Computed values

Compound & Symmetry & System & Theory & Result \\
\hline
tetragonal RuZr$_4$ & No. 87 & - & r2SCAN & calculated VBM–CBM gap 0.00 eV \\
trigonal Mo$_3$SnSiN$_5$ & No. 147 & - & r2SCAN+rVV10 & average volume per atom 13.0 Å³ per atom \\
Ba2V3(PF6)F18 & R-3 & start: r²SCAN & G0W0 from r2SCAN & lowest direct r2SCAN+G0W0 bandgap 8.12 eV; r2SCAN-based G0W0 direct–fundamental gap difference 0.00 eV \\
tetragonal W$_4$TiSi$_3$ & No. 140 & (100) surface plane & r2SCAN & γ$_{surf}$ 2.52 J m-2 \\
GdTi4Fe5 & P4/m & (211) surface & r2SCAN & WF 3.84 eV \\
orthorhombic ZrNiMgO$_4$ & No. 51 & - & r2SCAN+U & largest atomic magnetic moment 1.65 μB; μ_0M_s 0.00 T; min(E$_{non}$-FM) − E$_{FM}$ -119 meV per magnetic atom \\
hexagonal Al$_3$Be$_6$MgCa$_2$P$_9$ & No. 173 & - & r2SCAN & net spin moment 0.00 μ_B/atom \\
LuScCr4Si4 & P4/mmm & - & r2SCAN & rigidity modulus 64 GPa; modulus of elasticity in tension 160 GPa \\
triclinic ZrInSbO$_6$ & No. 2 & - & r2SCAN+rVV10 & ΔH$_f$ -2.43 eV per atom \\
cubic AlPtSi & No. 216 & (331) surface plane & r2SCAN & γ$_{surf}$ 1.48 J m-2 \\
monoclinic WTiO$_4$ & No. 11 & - & r2SCAN & average volume per atom 10.8 Å³ per atom \\
monoclinic Ga$_2$SiN$_3$ & No. 14 & - & r2SCAN & crystal density 5.01 g/cm³; energy above the lowest-energy combination of other phases 121 meV per atom; atomization energy per atom 4.86 eV per atom \\
orthorhombic Co$_2$ReWB$_2$ & No. 31 & (120) surface plane, spin-paired calculation & r2SCAN & γ$_{surf}$ 3.16 J m-2 \\
tetragonal V$_2$Ti$_3$O$_8$ & No. 134 & - & r2SCAN+U & ΔH$_f$ -2.87 eV per atom \\
Ni2Cu & Immm & - & r2SCAN & net spin moment 0.42 μ_B/atom \\
orthorhombic AuCo$_4$Cu$_5$Ca$_2$Ge$_4$O$_{24}$ & No. 16 & - & HSE06 & calculated VBM–CBM gap 1.38 eV \\
Ni9Ge & Amm2 & double counting: fixed, bands: pbesol, kelvin: 600 & PBEsol+DMFT at 600 K with a fixed double counting & magnetic-ion character at the poorer band edge in DMFT, set to 0 if gapless or if a wide band determines the gap 0.00 % \\
monoclinic VSnO$_3$F & No. 14 & - & r2SCAN+rVV10 & average volume per atom 11.5 Å³ per atom \\
Nb3C3Sb & I4/mmm & - & r2SCAN & average volume per atom 14.1 Å³ per atom \\
BeMnAl2O6 & Pna21 & - & HSE06 & calculated VBM–CBM gap 3.93 eV \\
tetragonal GaFe & No. 123 & - & r2SCAN & rigidity modulus 75 GPa; modulus of elasticity in tension 191 GPa \\
perovskite NbCaO$_3$ & - & (112) surface plane & PBEsol & γ$_{surf}$ 1.40 J m-2 \\
rhombohedral Ni$_3$Ge$_2$ & No. 166 & (0001) surface plane, spin-paired calculation & r2SCAN & γ$_{surf}$ 1.43 J m-2 \\
tetragonal W$_4$ScB & No. 129 & - & r2SCAN & average volume per atom 15.5 Å³ per atom \\